Computed values

formula & symmetry & method & mean electron mass [m_e] \\
\hline
GaAlIn2Se3Te & Pm, no. 6 & LDA+SOC & 0.10 \\